DFT results

Hg₂Zn₂S₃Se (No. 156)
functional: MACE-MPA-0 (machine-learned potential)
incompressibility: 54 GPa

IrCu (No. 123)
functional: GGA-PBEsol
incompressibility: 260 GPa

YNbCu₂Si₄ (No. 99)
functional: PET-MAD-S 1.6 (machine-learned potential)
incompressibility: 119 GPa

rock-salt lead telluride
functional: r²SCAN
incompressibility: 44 GPa
experiment: bulk modulus 41.1 GPa (NaCl type, single crystal, 298 K, ultrasonic)

Ti₂MoCN₂ (No. 44)
functional: PET-MAD-S 1.6 (machine-learned potential)
incompressibility: 266 GPa

Cd₂Zn₄S₃Te₃ (No. 8)
functional: MACE-MPA-0 (machine-learned potential)
incompressibility: 45 GPa

NbSiC₂ (No. 186)
functional: GGA-PBEsol
incompressibility: 200 GPa

lead scandium niobate (No. 38)
functional: GGA-PBEsol
incompressibility: 108 GPa